First-principles data

Crystal & Space group & Method & Remark & top zone-centre optical mode [cm-1] \\
\hline
orthorhombic ordered In0.5Al0.5N & No. 26 & PBEsol & without LO-TO splitting & 708 \\